Relaxed structures from a DFT study of interstitial O near the interface of amorphous HfO2 on amorphous InGa3Zn2O8

They can include metastable forms and reference structures, such as a clean host or a free molecule. Learned potentials proposed many of the starting structures, and made any amorphous part.

A periodic cell (Ga30Hf40In10O161Zn20, charge -2), relaxed in r2SCAN:
261
Lattice="11 0 0 0 11 0 0 0 25.96" pbc="T T T"
O 2.711 1.367 0.026
O 0.169 1.076 0.122
Ga 0.846 4.869 0.172
Ga 1.81 9.31 0.518
O 4.507 5.723 0.699
O 4.625 10.815 0.67
O 10.265 5.846 0.929
O 0.425 8.131 0.866
O 3.426 8.399 0.899
Zn 4.605 1.852 0.955
In 9.649 2.334 0.991
O 7.647 9.925 1.339
Ga 1.605 1.262 1.602
Zn 7.152 0.801 1.738
O 1.811 5.496 1.674
O 7.176 5.789 1.699
Zn 7.075 7.916 1.751
In 9.761 9.824 1.772
O 1.207 10.427 1.904
Zn 5.642 4.54 1.995
O 6.202 2.625 2.072
Ga 4.566 9.734 2.146
O 0.675 2.883 2.213
Ga 0.506 6.782 2.272
O 8.997 7.725 2.321
O 3.244 1.974 2.406
In 3.457 6.735 2.419
O 9.251 0.838 2.479
O 9.015 3.692 2.541
Ga 8.912 5.599 2.486
Zn 2.633 3.766 2.723
O 5.248 8.012 2.851
O 5.802 0.048 3.098
O 1.721 7.866 3.134
O 4.222 4.881 3.367
Zn 7.531 2.922 3.498
O 10.617 5.725 3.516
O 3.439 10.044 3.583
Ga 0.13 3.943 3.711
Ga 1.556 9.697 3.741
Zn 4.046 0.919 3.83
O 10.298 9.594 3.895
O 1.204 0.606 4.216
O 8.215 5.998 4.284
In 10.132 0.748 4.448
O 1.85 4.198 4.539
In 9.057 7.926 4.463
Ga 6.804 10.588 4.53
Ga 5.423 7.823 4.708
O 7.091 8.808 4.731
O 3.46 6.846 4.889
O 8.103 0.843 5.027
O 10.275 2.903 4.977
O 6.673 3.487 5.088
Ga 3.413 4.992 5.141
O 3.718 1.896 5.402
Ga 7.233 5.147 5.525
O 1.579 9.211 5.605
O 5.9 6.377 5.71
O 5.907 0.17 6.038
In 1.899 1.19 6.068
Ga 2.748 7.967 6.137
Zn 5.102 2.899 6.163
O 9.711 7.887 6.449
O 4.572 8.628 6.368
O 10.794 0.284 6.626
Ga 10.466 3.377 6.733
Zn 0.003 9.298 6.707
Ga 7.472 1.076 6.785
O 4.068 4.506 6.833
Ga 4.741 10.322 7.13
O 1.062 2.65 7.314
O 10.532 5.118 7.273
O 7.927 5.171 7.269
Zn 5.666 7.177 7.405
O 3.027 10.928 7.422
O 6.326 2.303 7.582
O 9.108 2.317 7.561
Ga 9.125 6.582 7.6
O 2.051 7.369 7.739
O 8.285 10.756 7.883
Ga 9.912 0.637 8.229
Zn 0.932 5.83 8.268
O 7.395 7.614 8.257
In 7.712 3.579 8.661
O 0.415 9.742 8.692
O 5.74 10.341 8.67
Ga 4.212 4.629 8.765
O 4.555 6.607 8.893
Ga 7.444 9.383 8.893
Ga 2.199 10.273 8.927
Zn 1.764 2.631 9.02
Zn 5.465 1.507 9.175
O 3.771 2.839 9.156
O 10.199 6.858 9.201
Ga 2.853 7.336 9.473
O 6.026 4.58 9.6
O 2.366 5.42 9.612
O 3.451 9.12 9.64
O 1.954 0.744 9.963
Ga 10.727 8.639 10.028
O 9.915 0.986 10.061
O 7.191 2.005 10.071
In 6.33 6.612 10.194
O 8.964 9.273 10.165
O 8.876 4.128 10.437
O 6.446 8.801 10.522
O 1.326 7.782 10.629
Ga 9.56 5.842 10.671
Ga 4.885 9.874 10.67
O 4.849 0.704 10.802
O 1.129 3.107 10.76
Ga 8.31 0.902 11.029
Zn 0.503 0.425 11.148
In 3.302 1.976 11.212
O 8.15 6.81 11.207
Ga 1.837 4.766 11.424
Zn 7.179 3.443 11.502
O 3.54 4.003 11.707
O 10.983 5.309 11.684
Ga 7.976 8.758 11.721
O 5.061 6.69 11.862
O 0.111 9.598 11.888
In 10.241 3.138 12.017
O 7.728 10.642 12.233
O 4.557 9.396 12.406
O 8.302 2.093 12.504
Ga 4.716 5.07 12.532
Ga 1.138 8.029 12.513
O 10.924 1.279 12.799
O 2.123 6.312 12.842
O 2.745 0.909 12.908
O 6.242 4.146 12.935
Zn 5.692 8.053 13.205
O 1.268 3.704 13.309
O 10.585 7.393 13.406
O 7.602 8.197 13.412
Zn 10.358 10.41 13.476
Zn 3.466 10.226 13.635
O 9.691 4.211 13.797
Hf 0.254 5.513 13.871
Hf 7.396 0.797 14.092
Hf 1.496 1.911 14.099
O 2.106 8.622 14.071
O 4.331 5.247 14.388
Zn 8.896 7.368 14.579
O 5.694 2.031 14.677
Hf 3.181 6.916 14.728
O 8.929 10.685 14.748
Hf 5.815 4.032 15.013
O 4.91 7.952 14.978
O 0.567 10.896 15.062
O 8.404 2.134 15.342
O 6.12 10.621 15.266
O 1.663 5.65 15.374
O 2.941 2.397 15.484
O 7.397 5.071 15.547
O 3.32 10.569 15.527
O 10.088 5.947 15.614
O 0.232 2.347 15.667
Hf 9.204 4.044 15.826
Hf 9.919 0.883 16.115
Hf 4.593 1.01 16.111
Hf 1.562 9.481 16.141
O 7.929 7.864 16.196
Hf 6.156 8.879 16.453
O 2.671 7.674 16.603
O 10.979 8.142 16.682
O 5.425 3.967 16.979
Hf 1.808 3.041 17.127
O 10.977 4.166 17.102
Hf 0.702 6.25 17.095
O 5.46 7.215 17.55
O 10.13 10.412 17.492
O 5.947 1.23 17.59
O 8.453 4.316 17.697
Hf 6.873 5.677 17.77
Hf 9.134 8.526 17.759
O 3.503 1.933 17.863
O 9.488 1.874 17.879
O 4.94 9.745 17.935
O 7.495 9.734 17.899
O 2.18 10.075 17.871
O 2.202 4.872 18.003
O 1.031 1.745 18.422
Hf 3.652 8.134 18.453
O 8.227 6.886 18.699
Hf 5.28 2.893 18.771
Hf 10.051 3.686 18.923
O 10.739 5.823 18.904
O 1.632 7.561 18.991
Hf 6.406 10.984 19.238
Hf 10.068 0.448 19.251
Hf 2.68 0.526 19.28
O 6.087 4.818 19.369
O 10.119 8.495 19.555
O 3.818 6.512 19.671
O 6.917 2.141 19.768
Hf 1.772 5.661 19.924
O 4.63 0.968 19.952
O 3.24 9.466 20.105
O 0.78 10.812 20.128
O 8.359 10.854 20.125
O 0.74 3.919 20.258
O 8.849 4.562 20.259
O 4.169 3.524 20.366
O 9.893 2.112 20.452
Hf 9.448 6.54 20.465
Hf 0.952 8.822 20.551
O 2.345 1.676 20.981
O 6.135 9.82 20.963
Hf 4.734 5.385 21.175
Hf 7.582 3.307 21.282
O 0.389 6.828 21.267
O 8.067 7.75 21.328
Hf 0.568 2.328 21.555
O 2.63 5.639 21.742
Hf 8.126 9.696 21.846
Hf 4.173 2.065 21.939
O 6.643 4.976 21.934
Hf 4.347 9.125 21.921
O 5.277 7.24 22.033
O 10.285 9.566 21.959
O 2.26 8.477 22.169
O 6.194 2.203 22.449
O 4.152 0.02 22.52
O 9.127 5.746 22.465
O 4.282 4.08 22.834
O 8.655 2.86 22.923
Hf 7.23 6.727 22.949
O 0.422 3.55 23.086
Hf 1.59 6.796 23.088
O 0.455 0.965 23.181
O 7.213 8.748 23.498
O 8.66 10.82 23.523
O 3.07 1.863 23.662
Hf 10.677 10.215 23.825
Hf 9.64 4.4 23.885
O 0.224 8.209 23.944
O 4.278 9.047 24.061
Hf 7.026 2.204 24.375
O 5.78 5.987 24.437
O 3.094 6.437 24.374
O 5.998 0.361 24.542
O 0.279 5.829 24.513
Hf 3.801 0.055 24.601
Hf 1.267 2.172 24.702
Hf 4.116 4.525 24.736
O 8.451 6.522 24.727
O 1.854 10.134 24.848
O 8.044 3.872 25.122
Hf 7.41 10.025 25.17
O 5.358 3.008 25.341
Hf 4.622 7.532 25.314
O 2.284 3.941 25.356
Hf 10.125 7.375 25.397
O 10.689 3.497 25.527
O 9.518 9.409 25.512
Zn 7.15 5.445 25.786
O 8.042 1.205 25.881
O 6.329 8.329 25.934

A periodic cell (Ga30Hf40In10O161Zn20), relaxed in r2SCAN:
261
Lattice="11 0 0 0 11 0 0 0 25.96" pbc="T T T"
O 7.92 1.115 0.013
O 6.302 8.374 0.046
O 10.996 1.049 0.057
Ga 0.898 4.884 0.166
Ga 1.784 9.304 0.546
O 4.681 10.96 0.603
Zn 4.937 1.948 0.748
O 4.497 5.741 0.726
O 0.636 7.885 0.688
In 9.391 2.479 0.85
O 10.228 5.824 0.939
O 3.466 8.477 0.885
O 2.336 1.44 1.015
O 7.622 9.951 1.488
Zn 6.952 0.765 1.727
O 1.807 5.506 1.681
O 7.166 5.791 1.659
Zn 7.056 7.88 1.804
O 3.325 2.151 1.868
In 9.681 9.799 1.872
O 0.831 10.203 1.892
Ga 0.704 1.15 1.996
Ga 4.516 9.741 2.041
O 6.212 2.633 2.132
Zn 5.652 4.59 2.107
O 0.647 3.027 2.346
Ga 0.455 6.75 2.25
O 9.024 7.742 2.328
O 9.744 0.923 2.43
In 3.42 6.752 2.442
O 8.905 3.669 2.536
Ga 8.88 5.568 2.49
Zn 2.511 3.808 2.658
O 5.196 8.04 2.864
O 5.667 0.036 3.084
O 1.648 7.842 3.14
O 3.242 10.178 3.298
O 4.156 4.844 3.356
O 10.545 5.756 3.548
Zn 3.9 0.989 3.578
Zn 7.551 2.84 3.618
Ga 1.452 9.658 3.7
Ga 0.089 4.005 3.829
O 1.13 0.68 4.038
O 10.18 9.621 4.048
O 8.105 6.014 4.243
In 9.011 7.895 4.499
Ga 6.697 10.601 4.512
In 10.052 0.752 4.571
O 1.816 4.231 4.569
Ga 5.407 7.826 4.714
O 7.052 8.838 4.72
O 7.975 0.954 4.888
O 3.438 6.86 4.859
O 10.186 2.931 5.024
O 6.581 3.524 5.08
Ga 3.39 4.996 5.143
O 3.644 1.968 5.151
Ga 7.184 5.156 5.542
O 1.606 9.301 5.564
O 5.859 6.393 5.732
O 5.85 0.227 6.015
In 1.889 1.225 5.97
Zn 5.031 2.85 6.121
Ga 2.725 7.992 6.107
O 4.539 8.668 6.33
O 9.726 7.853 6.453
O 10.805 0.299 6.574
Zn 10.994 9.285 6.658
Ga 7.438 1.109 6.761
Ga 10.434 3.375 6.786
O 4.033 4.473 6.814
Ga 4.72 10.344 7.134
O 1.048 2.626 7.284
O 10.513 5.108 7.32
O 7.925 5.166 7.255
O 3.018 0.018 7.373
Zn 5.65 7.22 7.415
O 9.065 2.285 7.548
O 6.283 2.321 7.56
Ga 9.107 6.585 7.628
O 2.012 7.408 7.697
O 8.291 10.736 7.767
Ga 9.907 0.599 8.213
O 7.396 7.625 8.232
Zn 0.914 5.856 8.28
O 0.376 9.796 8.647
O 5.761 10.368 8.633
In 7.68 3.591 8.666
Ga 4.194 4.648 8.75
O 4.532 6.639 8.874
Ga 7.44 9.398 8.858
Ga 2.175 10.331 8.876
Zn 1.753 2.643 8.998
O 3.752 2.858 9.14
Zn 5.444 1.541 9.173
O 10.196 6.887 9.21
Ga 2.838 7.38 9.434
O 3.448 9.17 9.541
O 6 4.611 9.567
O 2.361 5.455 9.59
O 1.928 0.766 9.951
O 9.897 0.994 10.035
Ga 10.714 8.677 10.012
O 7.168 2.034 10.078
O 8.942 9.319 10.126
In 6.315 6.626 10.192
O 8.861 4.15 10.433
O 6.425 8.816 10.49
O 1.337 7.833 10.597
Ga 4.861 9.882 10.647
O 1.136 3.135 10.748
Ga 9.553 5.861 10.68
O 4.816 0.705 10.768
Ga 8.298 0.923 11.017
Zn 0.481 0.438 11.138
In 3.287 1.996 11.199
O 8.144 6.846 11.186
Ga 1.846 4.801 11.404
Zn 7.215 3.466 11.538
O 3.543 4.023 11.688
O 10.981 5.32 11.684
Ga 7.955 8.793 11.692
O 5.072 6.685 11.87
O 0.085 9.604 11.86
In 10.268 3.147 12.021
O 7.701 10.671 12.22
O 4.51 9.368 12.367
O 8.34 2.104 12.499
Ga 4.727 5.064 12.533
Ga 1.144 8.045 12.493
O 10.965 1.289 12.809
O 2.119 6.326 12.82
O 2.789 0.933 12.917
O 6.249 4.143 12.966
Zn 5.691 8.068 13.187
O 1.281 3.715 13.324
O 10.595 7.409 13.399
O 7.598 8.234 13.388
Zn 10.377 10.413 13.475
Zn 3.466 10.227 13.62
O 9.711 4.212 13.809
Hf 0.264 5.526 13.87
Hf 7.423 0.808 14.095
Hf 1.541 1.929 14.103
O 2.112 8.627 14.059
O 4.32 5.251 14.385
Zn 8.93 7.447 14.542
O 5.736 2.041 14.703
Hf 3.193 6.935 14.71
O 8.941 10.689 14.747
Hf 5.785 4.038 15.039
O 4.93 7.959 14.973
O 0.559 10.845 15.057
O 8.461 2.145 15.349
O 6.139 10.623 15.27
O 1.681 5.674 15.369
O 3.012 2.429 15.485
O 3.33 10.572 15.52
O 7.372 5.077 15.593
O 10.099 5.966 15.616
O 0.353 2.259 15.741
Hf 9.178 4.085 15.819
Hf 9.944 0.872 16.125
Hf 4.607 1.004 16.101
O 7.979 7.911 16.168
Hf 1.585 9.487 16.151
Hf 6.186 8.87 16.434
O 2.709 7.685 16.605
O 0.01 8.139 16.71
O 5.435 3.962 17.026
Hf 1.84 3.033 17.134
O 10.988 4.159 17.076
Hf 0.711 6.24 17.083
O 5.505 7.18 17.543
O 10.135 10.41 17.518
O 5.939 1.197 17.609
O 8.479 4.293 17.721
Hf 6.888 5.631 17.808
Hf 9.155 8.524 17.758
O 3.505 1.908 17.876
O 9.526 1.854 17.906
O 4.963 9.697 17.945
O 7.509 9.721 17.916
O 2.16 10.147 17.879
O 2.211 4.857 18.023
Hf 3.709 8.082 18.433
O 1.056 1.842 18.544
O 8.261 6.874 18.694
Hf 5.282 2.853 18.789
Hf 10.104 3.664 18.916
O 10.786 5.803 18.919
O 1.68 7.545 18.996
Hf 6.411 10.95 19.236
Hf 10.058 0.431 19.285
Hf 2.668 0.546 19.304
O 6.134 4.758 19.437
O 10.156 8.494 19.574
O 3.87 6.473 19.679
O 6.933 2.103 19.755
Hf 1.795 5.644 19.932
O 4.623 0.95 19.985
O 3.252 9.427 20.086
O 8.882 4.558 20.245
O 0.784 10.816 20.171
O 8.353 10.829 20.154
O 4.19 3.476 20.41
O 0.739 3.939 20.365
O 9.884 2.104 20.483
Hf 9.487 6.541 20.451
Hf 1.008 8.81 20.516
O 6.144 9.783 20.982
O 2.358 1.655 21.107
Hf 7.607 3.313 21.214
Hf 4.753 5.348 21.188
O 0.425 6.852 21.282
O 8.092 7.741 21.343
Hf 0.565 2.315 21.587
O 2.668 5.657 21.758
Hf 4.37 9.061 21.86
Hf 8.122 9.686 21.881
Hf 4.185 2.024 21.988
O 6.654 4.929 21.989
O 5.33 7.203 22.035
O 10.219 9.617 22.023
O 2.282 8.495 22.177
O 6.219 2.156 22.408
O 9.187 5.72 22.443
O 4.145 10.968 22.497
O 8.67 2.884 22.903
O 4.233 3.996 22.857
Hf 7.29 6.678 22.945
Hf 1.624 6.823 23.087
O 0.522 0.938 23.238
O 0.474 3.462 23.195
O 7.349 8.686 23.584
O 8.619 10.922 23.596
Hf 9.704 4.396 23.895
Hf 10.62 10.266 23.867
O 3.211 1.742 24.032
O 0.276 8.281 23.981
O 4.318 8.928 24.012
Hf 7.157 2.066 24.24
O 6.063 0.275 24.436
O 3.127 6.375 24.383
O 0.319 5.821 24.491
O 5.833 5.944 24.475
Hf 3.944 10.878 24.54
Hf 4.131 4.477 24.739
O 8.518 6.323 24.716
Hf 1.27 2.099 24.819
O 1.965 10.355 25.029
O 5.545 3.041 25.234
O 8.206 3.675 25.232
Hf 7.433 9.98 25.238
Hf 4.66 7.438 25.341
O 2.347 3.853 25.441
Hf 10.145 7.36 25.381
O 10.771 3.5 25.584
O 9.488 9.354 25.576
Zn 7.198 5.267 25.774

A periodic cell (Ga30Hf40In10O161Zn20), relaxed in r2SCAN:
261
Lattice="11 0 0 0 11 0 0 0 25.96" pbc="T T T"
O 6.291 8.379 0.004
Ga 0.87 4.822 0.192
O 3.055 0.17 0.448
O 0.606 1.308 0.366
Ga 1.806 9.423 0.469
O 0.656 7.963 0.71
O 4.49 0.054 0.792
O 4.515 5.773 0.752
O 3.49 8.523 0.916
O 10.262 5.806 0.964
Zn 4.772 2.119 1.059
In 9.738 2.413 1.089
O 7.667 9.953 1.335
Zn 7.264 0.853 1.742
O 1.828 5.474 1.691
O 7.203 5.862 1.707
Zn 7.112 7.952 1.762
In 9.761 9.839 1.833
O 0.936 10.315 1.922
Ga 1.453 1.256 2.081
O 3.2 2.06 2.238
O 6.275 2.643 2.188
Zn 5.747 4.621 2.176
Ga 0.505 6.776 2.233
Ga 4.532 9.67 2.203
O 9.082 7.793 2.309
O 0.609 2.996 2.383
In 3.447 6.751 2.45
O 9.29 0.872 2.488
Ga 8.922 5.585 2.514
O 8.934 3.706 2.571
Zn 2.612 3.846 2.732
O 5.246 8.017 2.894
O 5.777 0.016 3.033
O 1.698 7.84 3.154
O 4.24 4.901 3.4
O 3.306 10.178 3.454
O 10.6 5.8 3.559
Zn 4.08 0.996 3.728
Zn 7.625 2.835 3.675
Ga 1.468 9.648 3.715
Ga 0.158 4.058 3.869
O 1.185 0.737 4.043
O 10.288 9.644 4.012
O 8.164 6.043 4.266
In 10.102 0.798 4.504
In 9.087 7.922 4.481
Ga 6.782 10.621 4.505
O 1.886 4.268 4.588
Ga 5.466 7.842 4.747
O 7.119 8.851 4.704
O 3.475 6.898 4.887
O 8.035 0.97 4.952
O 10.233 2.964 5.031
O 6.617 3.55 5.103
Ga 3.454 5.05 5.185
O 3.701 1.949 5.292
Ga 7.238 5.178 5.555
O 1.625 9.319 5.584
O 5.899 6.399 5.75
O 5.893 0.22 5.999
In 1.914 1.212 6.011
Ga 2.763 8.03 6.131
Zn 5.073 2.903 6.181
O 9.755 7.881 6.45
O 4.588 8.68 6.352
O 10.828 0.323 6.551
Zn 0.014 9.314 6.672
Ga 7.471 1.105 6.785
Ga 10.462 3.39 6.803
O 4.071 4.519 6.854
Ga 4.756 10.367 7.132
O 1.072 2.636 7.303
O 10.552 5.136 7.3
O 7.961 5.18 7.274
Zn 5.672 7.219 7.437
O 3.042 10.994 7.396
O 6.322 2.321 7.578
O 9.103 2.305 7.571
Ga 9.134 6.61 7.625
O 2.046 7.435 7.717
O 8.331 10.743 7.786
Ga 9.947 0.617 8.213
O 7.423 7.64 8.232
Zn 0.944 5.879 8.278
O 5.792 10.397 8.634
In 7.707 3.599 8.677
O 0.392 9.823 8.656
Ga 4.211 4.659 8.788
O 4.556 6.649 8.898
Ga 7.461 9.411 8.863
Ga 2.203 10.326 8.903
Zn 1.778 2.651 9.013
Zn 5.471 1.538 9.185
O 3.778 2.86 9.151
O 10.215 6.902 9.21
Ga 2.862 7.388 9.457
O 6.022 4.615 9.588
O 2.379 5.463 9.6
O 3.475 9.174 9.576
O 1.955 0.771 9.966
O 9.922 1.004 10.043
Ga 10.727 8.694 10.017
O 7.191 2.037 10.08
O 8.955 9.328 10.135
In 6.336 6.632 10.204
O 8.875 4.159 10.441
O 6.438 8.821 10.49
O 1.349 7.846 10.599
Ga 9.568 5.87 10.674
Ga 4.883 9.89 10.673
O 4.848 0.713 10.791
O 1.14 3.14 10.752
Ga 8.318 0.921 11.015
Zn 0.504 0.45 11.149
In 3.313 1.997 11.209
O 8.162 6.854 11.19
Ga 1.849 4.802 11.413
Zn 7.216 3.462 11.539
O 3.548 4.028 11.684
O 10.988 5.328 11.681
Ga 7.964 8.797 11.696
O 5.076 6.695 11.87
O 0.092 9.612 11.857
In 10.269 3.145 12.01
O 7.704 10.671 12.214
O 4.532 9.382 12.39
O 8.341 2.1 12.499
Ga 4.731 5.073 12.526
Ga 1.142 8.05 12.493
O 10.966 1.294 12.815
O 2.115 6.33 12.819
O 2.792 0.934 12.918
O 6.24 4.136 12.962
Zn 5.695 8.066 13.199
O 1.282 3.724 13.322
O 10.591 7.416 13.394
O 7.599 8.237 13.387
Zn 10.364 10.412 13.466
Zn 3.465 10.228 13.632
O 9.703 4.206 13.795
Hf 0.247 5.528 13.862
Hf 7.408 0.805 14.084
Hf 1.546 1.94 14.097
O 2.109 8.63 14.055
O 4.298 5.246 14.372
Zn 8.918 7.445 14.544
O 5.717 2.027 14.688
Hf 3.175 6.928 14.706
O 8.92 10.681 14.737
Hf 5.745 4.021 15.029
O 4.91 7.954 14.969
O 0.532 10.817 15.048
O 8.451 2.141 15.332
O 6.12 10.62 15.271
O 1.652 5.674 15.36
O 3.013 2.444 15.486
O 3.306 10.583 15.525
O 7.327 5.076 15.571
O 10.062 5.967 15.6
O 0.369 2.221 15.742
Hf 9.132 4.094 15.795
Hf 9.93 0.86 16.108
Hf 4.593 1.004 16.105
Hf 1.562 9.471 16.139
O 7.933 7.889 16.161
Hf 6.153 8.87 16.432
O 2.683 7.677 16.593
O 10.98 8.13 16.688
O 5.403 3.935 17.009
O 10.945 4.138 17.047
Hf 1.813 3.012 17.136
Hf 0.677 6.229 17.075
O 5.453 7.185 17.539
O 10.104 10.395 17.503
O 5.931 1.203 17.613
O 8.423 4.28 17.698
Hf 9.122 8.505 17.738
Hf 6.836 5.639 17.787
O 9.493 1.84 17.885
O 3.482 1.893 17.88
O 4.934 9.709 17.945
O 7.479 9.708 17.906
O 2.154 10.103 17.877
O 2.174 4.845 18.006
Hf 3.661 8.091 18.427
O 1.025 1.799 18.533
O 8.213 6.857 18.677
Hf 5.262 2.849 18.788
Hf 10.034 3.655 18.886
O 10.725 5.78 18.885
O 1.63 7.522 18.971
Hf 6.379 10.934 19.228
Hf 10.038 0.423 19.261
Hf 2.642 0.518 19.3
O 6.042 4.788 19.398
O 10.114 8.442 19.538
O 3.82 6.487 19.686
O 6.892 2.103 19.797
Hf 1.757 5.632 19.913
O 4.598 0.941 19.987
O 3.224 9.418 20.092
O 0.76 10.79 20.139
O 8.329 10.813 20.128
O 8.818 4.528 20.237
O 0.693 3.92 20.305
O 4.159 3.457 20.412
Hf 9.441 6.5 20.43
O 9.825 2.096 20.464
Hf 0.94 8.779 20.515
O 6.115 9.748 20.955
O 2.32 1.632 21.105
Hf 4.729 5.331 21.161
O 0.39 6.783 21.246
Hf 7.609 3.252 21.283
O 8.048 7.692 21.322
Hf 0.52 2.32 21.539
O 2.635 5.58 21.738
Hf 4.333 9.023 21.846
Hf 8.108 9.639 21.824
O 10.263 9.523 21.898
Hf 4.175 2.019 21.962
O 6.624 4.898 21.967
O 5.283 7.177 22.03
O 2.25 8.418 22.156
O 9.128 5.691 22.443
O 6.196 2.132 22.498
O 4.147 10.951 22.477
O 4.23 3.979 22.885
Hf 7.241 6.665 22.939
O 8.671 2.823 22.957
O 0.456 3.51 23.131
Hf 1.589 6.735 23.067
O 0.356 0.972 23.206
O 7.232 8.68 23.52
O 8.641 10.77 23.51
O 0.146 8.097 23.843
Hf 10.698 10.124 23.753
O 3.129 1.716 23.934
Hf 9.622 4.406 23.905
O 4.247 8.938 24.02
Hf 7.101 2.179 24.385
O 3.092 6.364 24.4
O 0.315 5.762 24.544
O 5.784 5.954 24.471
Hf 3.94 10.883 24.484
O 6.012 0.281 24.648
Hf 1.244 2.167 24.641
O 8.494 6.458 24.721
O 1.651 10.141 24.726
Hf 4.121 4.494 24.755
O 8.011 3.873 25.107
Hf 7.501 9.967 25.15
O 5.397 2.999 25.388
Hf 10.176 7.348 25.405
Hf 4.625 7.459 25.361
O 10.661 3.475 25.528
O 2.332 3.796 25.472
O 9.599 9.395 25.532
Zn 7.168 5.442 25.812
O 8.154 1.222 25.884
